| Compound | System | Method | Remark | ΔE_pass relative to N2 molecules, EF at mid-gap of a-In2O3 (negative = exothermic) [eV] | E_reaction (passivation by NH3, −3/2 H2) at EF = E_midgap of a-In2O3, negative for exothermic [eV] |
|---|---|---|---|---|---|
| an O vacancy with added N near the interface of amorphous HfO2 on amorphous In2O3 | 6.5 Å into the amorphous In2O3 from interface 1 | DFT-r2SCAN | one site in one model; a lower structure may be missing; the defect moves or rebonds away from this site; includes a wider rearrangement of the stack; an unsure charge correction; its depth differs with its charge; not checked against measurements | -2.33 | -1.34 |